Calculations on LaMn2GeSi (I4mm) (+1.5% equibiaxial strain in (001)) with PBEsol yield a calculated energy gap of 0.0 eV. Calculations on RuSe4 (C2/m) with r²SCAN+rVV10 yield a calculated energy gap of 0.0 eV. Calculations on La3NbO7 (Cmcm) with HSE06 yield a calculated energy gap of 4.5 eV. Experiment gives La3NbO7 (phase not stated) a band gap of 3.9 eV (powder). With MS-B86bl, we obtain for Os2B3 (P6_3/mmc) a calculated energy gap of 0.0 eV. Calculations on Pb2Ti3O8 (C2/m) with PBEsol yield a calculated energy gap of 1.5 eV. Calculations on SnC9Si2 (P-4m2) (+3.6% uniaxial strain along [110], other dimensions held) with HSE06 yield a calculated energy gap of 0.6 eV. Calculations on Ca2Pd2Zn (Immm) with HSE12 yield a calculated energy gap of 0.0 eV. Calculations on SiNH6F (R3m) (at 1 gigapascals) with B3PW91 yield a calculated energy gap of 7.0 eV.